First-principles data

GeNbSe [P4/nmm] / r2SCAN+rVV10 / formation energy: -0.59 eV/atom
Mn<sub>11</sub>Pd<sub>21</sub> [P4/mmm] / r2SCAN meta-GGA / bulk modulus: 152 GPa